Formula; Space group; System; Theory; Mean isomer shift δ (vs. α-Fe) [mm/s]
C19H16FeOS; P1, #1; Mössbauer hyperfine parameters of 57Fe; r2SCAN+rVV10; 0.40
Rb2Fe2I7; Cm, #8; Mössbauer hyperfine parameters of 57Fe; r2SCAN+rVV10; 0.44
ScFe6Ge6; Cmcm, #63; Mössbauer hyperfine parameters of 57Fe; DFT-r2SCAN; 0.35
Zr2NbFe5B2; P4/mbm, #127; Mössbauer hyperfine parameters of 57Fe; DFT-r2SCAN; -0.10
C17H8Fe2O5; P-1; 57Fe Mössbauer spectrum; r2SCAN+rVV10; -0.03
beta-FeP4; -; Mössbauer hyperfine parameters of 57Fe; DFT-r2SCAN; 0.07
W2Fe3Al2; R3m; 57Fe Mössbauer spectrum; DFT-r2SCAN; -0.18
Ti6MnFe5; Cmmm, #65; Mössbauer hyperfine parameters of 57Fe; DFT-r2SCAN; -0.28
Fe10OF19; P1, #1; Mössbauer hyperfine parameters of 57Fe; DFT-r2SCAN; 1.18
Fe2As3P; Pm, #6; Mössbauer hyperfine parameters of 57Fe; DFT-r2SCAN; 0.20
HfTi5Fe4; P4/mmm, #123; Mössbauer hyperfine parameters of 57Fe; DFT-r2SCAN; -0.27
EuFe2(SeO3)4; P2/m, #10; Mössbauer hyperfine parameters of 57Fe; DFT-r2SCAN; 0.64